Calculations on monoclinic ordered Cd0.25Mg0.375Hg0.125Zn0.25S (C2) with AM05 (remark: doubtful: it includes the strain energy of another functional's geometry) yield a formation energy referenced to the C2 phases of CdHg2ZnS4 and CdMg2ZnS4 of -2.107 meV/atom.